First-principles data

PBEsol+U, of the electrons alone, at long wavelengths run on monoclinic Nb3Cr2AlO12 [No. 13] finished: RI = 2.473, optical birefringence = 0.138
r²SCAN0, of the electrons alone, at long wavelengths run on orthorhombic Hg6Ca5O11 [No. 63] finished: RI = 1.736, optical birefringence = 0.112